Mo(110), with half a layer of O in threefold hollows (2×1), Cl atom (in Cl4Mo; bonded to Mo, and to 3 Mo of the surface) of reacted MoCl5 (split into Cl4Mo (on Mo and O) and Cl (on Mo)), coverage 0.89 per nm² by r2SCAN+rVV10 (remark: other products may be lower) -> Cl-Mo bond distance 2.63 Å, d_min(Cl_ads–Mo_surf) 2.64 Å, longest Cl–Mo(surf) bond length 2.92 Å, perpendicular height above the outermost heavy atom of the adsorbate-free substrate 1.0 Å
clean MgO(100) slab, Cl atom (bonded to Mo) of intact adsorbed MoO2Cl2, at a coverage of 0.71/nm² by r2SCAN+rVV10 (remark: a bond of the surface opens) -> Cl-Mo bond distance 2.31 Å, perpendicular height above the outermost heavy atom of the adsorbate-free substrate 4.7 Å
fluorinated (001)-oriented m-HfO₂ slab with 7.6 bridge-bonded F atoms per nm², Cl atom (bonded to Mo, and to Hf of the surface) of intact adsorbed MoO2Cl2, at a coverage of 0.95/nm² by r2SCAN+rVV10 (remark: one of several forms of this termination; the surface is metastable, as it has a lower form; partly dissociated, with a bond stretched by over 18%) -> Cl-Mo bond distance 2.65 Å, Cl(adsorbate)-Hf(surface) bond distance 2.58 Å, perpendicular height above the outermost heavy atom of the adsorbate-free substrate 1.5 Å
bare RuAl(110), Cl atom (in Cl2MoO2; bonded to Mo) of reacted MoO2Cl2 (split into Cl2MoO (on Al and Ru) and O (on Al and Ru)), coverage 1.00 per nm² by r2SCAN+rVV10 (remark: other products may be lower) -> Cl-Mo bond distance 2.29 Å, perpendicular height above the outermost heavy atom of the adsorbate-free substrate 3.7 Å
clean Cu(111) surface, Cl atom (in Cl3MoO; bonded to Mo, and to 2 Cu of the surface) of reacted MoOCl4 (split into Cl3MoO (on Cu) and Cl (on Cu)), at a coverage of 1.14/nm² by r2SCAN+rVV10 (remark: other products may be lower) -> Cl-Mo bond distance 2.53 Å, d_min(Cl_ads–Cu_surf) 2.38 Å, longest Cl–Cu(surf) bond length 2.55 Å, perpendicular height above the outermost heavy atom of the adsorbate-free substrate 2.2 Å
Ru(0001)-(2×2) with 0.25 ML of O in hcp sites, Cl atom (in Cl4Mo; bonded to Mo, and to Ru of the surface; one of 3 alike) of reacted MoCl5 (split into Cl4Mo (on Ru) and Cl (on Ru)), at a coverage of 0.99/nm² by r2SCAN+rVV10 (remark: other products may be lower) -> Cl-Mo bond distance 2.42 Å, Cl(adsorbate)-Ru(surface) bond distance 2.43 Å, perpendicular height above the outermost heavy atom of the adsorbate-free substrate 1.2 Å
hydroxylated bixbyite In2O3(111), with 3.4 bridging OH per nm², Cl atom (in ClMoO2; bonded to Mo) of the adsorbed product of the step O-H* + MoO2Cl2 → O-MoO2Cl* + HCl, coverage 0.56 per nm² by r2SCAN+rVV10 (remark: the product may have lower forms) -> Cl-Mo bond distance 2.26 Å, perpendicular height above the outermost heavy atom of the adsorbate-free substrate 3.6 Å
CoSi₂(111) (bare, Si-Co-Si termination), Cl atom (bonded to Mo, and to Si of the surface) of intact adsorbed MoO2Cl2, at a coverage of 0.91/nm² by r2SCAN+rVV10 (remark: partly dissociated, with a bond stretched by over 18%) -> Cl-Mo bond distance 2.78 Å, Cl(adsorbate)-Si(surface) bond distance 2.15 Å, perpendicular height above the outermost heavy atom of the adsorbate-free substrate 2.3 Å
TiSi₂(001) (Strukturbericht C54, clean surface), Cl atom (bonded to Mo, and to Ti of the surface; one of 2 alike) of intact adsorbed MoO2Cl2, at a coverage of 0.64/nm² by r2SCAN+rVV10 (remark: the thin slab distorts; the surface is metastable, as it has a lower form; partly dissociated, with a bond stretched by over 18%; at best metastable, as a reacted form is lower) -> Cl-Mo bond distance 2.68 Å, Cl(adsorbate)-Ti(surface) bond distance 2.68 Å, perpendicular height above the outermost heavy atom of the adsorbate-free substrate 2.3 Å
H:Si₀.₅Ge₀.₅(100)-(2×1) with both atoms of every dimer singly H-terminated, Cl atom (in ClMoO2; bonded to Mo) of the adsorbed product of the step Si-H* + MoO2Cl2 → Si-MoO2Cl* + HCl, at a coverage of 0.82/nm² by r2SCAN+rVV10 (remark: one random arrangement of the alloy; the product may have lower forms) -> Cl-Mo bond distance 2.27 Å, perpendicular height above the outermost heavy atom of the adsorbate-free substrate 2.3 Å
clean NiAl(110) slab, Cl atom (bonded to Mo, and to Al of the surface; one of 4 alike) of intact adsorbed MoCl5, at a coverage of 1.08/nm² by r2SCAN+rVV10 (remark: may be in another magnetic state) -> Cl-Mo bond distance 2.49 Å, Cl(adsorbate)-Al(surface) bond distance 2.30 Å, perpendicular height above the outermost heavy atom of the adsorbate-free substrate 2.4 Å
TiN(111), with a full layer of O in the places of the next N, and H on one O in three, Cl atom (bonded to Mo, and to Ti of the surface; accepting an H bond from O; one of 2 alike) of intact adsorbed MoCl5, coverage 1.08 per nm² by r2SCAN+rVV10 (remark: an idealized termination; may be in another magnetic state; a bond of the surface opens) -> Cl-Mo bond distance 2.62 Å, Cl(adsorbate)-Ti(surface) bond distance 2.47 Å, H-to-acceptor distance in the hydrogen bond received from oxygen 2.28 Å, perpendicular height above the outermost heavy atom of the adsorbate-free substrate 2.5 Å
bare NiSi (010) substrate (Pnma axes, b < a, c), Cl atom (in Cl3MoO; bonded to Mo, and to Ni of the surface; one of 2 alike) of reacted MoOCl4 (split into Cl3MoO (on Ni and Si) and Cl (on Si)), at a coverage of 0.89/nm² by r2SCAN+rVV10 (remark: the thin slab distorts; the surface is metastable, as it has a lower form; other products may be lower) -> Cl-Mo bond distance 2.44 Å, Cl(adsorbate)-Ni(surface) bond distance 2.29 Å, perpendicular height above the outermost heavy atom of the adsorbate-free substrate 2.3 Å
clean W(110) surface, Cl atom (in Cl2Mo; bonded to Mo, and to W of the surface; one of 2 alike) of reacted MoOCl4 (split into Cl2Mo (on W), O (on W) and 2 × Cl (on W)), at a coverage of 0.88/nm² by r2SCAN+rVV10 (remark: other products may be lower) -> Cl-Mo bond distance 2.40 Å, Cl(adsorbate)-W(surface) bond distance 2.55 Å, perpendicular height above the outermost heavy atom of the adsorbate-free substrate 2.7 Å
clean Ir(111) surface, Cl atom (in Cl3MoO; bonded to Mo) of reacted MoOCl4 (split into Cl3MoO (on Ir) and Cl (on Ir)), at a coverage of 0.98/nm² by r2SCAN+rVV10 (remark: other products may be lower) -> Cl-Mo bond distance 2.29 Å, perpendicular height above the outermost heavy atom of the adsorbate-free substrate 4.0 Å
dimerized Si(100) (2×1) fully covered by OH/H pairs, one per dimer, with the OH groups in line along one side of the row, Cl atom (bonded to Mo; one of 2 alike) of intact adsorbed MoO2Cl2, at a coverage of 0.85/nm² by r2SCAN+rVV10 (remark: at best metastable, as a reacted form is lower) -> Cl-Mo bond distance 2.32 Å, perpendicular height above the outermost heavy atom of the adsorbate-free substrate 2.0 Å
clean Rh(111) surface, Cl atom (bonded to Mo, and to Rh of the surface) of intact adsorbed MoO2Cl2, at a coverage of 1.01/nm² by r2SCAN+rVV10 (remark: at best metastable, as a reacted form is lower) -> Cl-Mo bond distance 2.49 Å, Cl(adsorbate)-Rh(surface) bond distance 2.37 Å, perpendicular height above the outermost heavy atom of the adsorbate-free substrate 2.3 Å
hydroxylated α-Al₂O₃(0001) surface with 15.3 bridging OH groups per nm², Cl atom (in Cl4Mo; bonded to Mo; one of 4 alike) of the adsorbed product of the step O-H* + MoCl5 → O-MoCl4* + HCl, at a coverage of 0.73/nm² by r2SCAN+rVV10 (remark: the product may have lower forms) -> Cl-Mo bond distance 2.32 Å, perpendicular height above the outermost heavy atom of the adsorbate-free substrate 3.0 Å
OH-terminated α-cristobalite SiO₂(101) bearing 4.9 single Si–OH groups per square nanometer, Cl atom (in Cl3H3MoN2; bonded to Mo; accepting 2 H bonds from O) of the adsorbed product of the step O-MoCl4* + N2H4 → O-MoCl3(NHNH2)* + HCl (earlier: MoCl5 binds at O-H and loses Cl as HCl), at a coverage of 0.61/nm² by r2SCAN+rVV10 (remark: the product may have lower forms) -> Cl-Mo bond distance 2.43 Å, minimum H···A hydrogen-bond distance with this atom as acceptor A and O as donor 2.28 Å, perpendicular height above the outermost heavy atom of the adsorbate-free substrate 1.9 Å
hydroxylated wurtzite ZnO(0001), with 5.6 bridging OH per nm², Cl atom (in ClMoO2; bonded to Mo, and to Zn of the surface) of the adsorbed product of the step O-H* + MoO2Cl2 → O-MoO2Cl* + HCl, coverage 0.92 per nm² by r2SCAN+rVV10 (remark: the slab has an unscreened polarization field; the product may have lower forms) -> Cl-Mo bond distance 2.62 Å, Cl(adsorbate)-Zn(surface) bond distance 2.44 Å, perpendicular height above the outermost heavy atom of the adsorbate-free substrate 1.2 Å
clean Co(0001) surface, Cl atom (in Cl3Mo; bonded to Mo, and to Co of the surface; one of 2 alike) of the adsorbed product of the step MoCl4* → MoCl3* + Cl* (earlier: MoCl5 dissociates at its bond to Cl), at a coverage of 1.19/nm² by r2SCAN+rVV10 (remark: the product may have lower forms) -> Cl-Mo bond distance 2.34 Å, Cl(adsorbate)-Co(surface) bond distance 2.44 Å, perpendicular height above the outermost heavy atom of the adsorbate-free substrate 2.6 Å